Computed values

- orthorhombic Rh₈Sr₃B₆ [No. 69], holes: r2SCAN + spin-orbit coupling (remark: The undoped crystal's own electrons and holes change the coefficient by 10 μV/K or more up to 10²¹ per cm³ at 300 K, up to 10²¹ at 600 K and up to 10²¹ at 900 K, and the second set's often at heavier doping and lower temperature too. Those values, of which some even have their sign reversed, hang on the overlap, and on giving electrons and holes the same relaxation time. r2SCAN can close a real gap. HSE06 gives these bands no gap) maximum S²σ/τ at 300 K 0.10 ×10¹⁰ W/(m K² s), maximum S²σ/τ at 600 K 0.11 ×10¹⁰ W/(m K² s), maximum S²σ/τ at 900 K 0.11 ×10¹⁰ W/(m K² s)
- monoclinic Zn₂Na₂O₃ [No. 14], holes: HSE06 + spin-orbit coupling maximum PF/τ at 300 K with a Seebeck coefficient of at least 100 μV/K in magnitude 7.9 ×10¹⁰ W/(m K² s)